DFT results

Y3RuGa3 (C2/m) was studied in DFT (r2SCAN), where its ρ equals 6.24 g/cc, its E_hull (compound itself excluded from the hull) equals 12 meV atom⁻¹, its cohesive energy (E_coh) equals 4.57 eV/atom and its density of states at the Fermi energy equals 0.66 per eV per atom.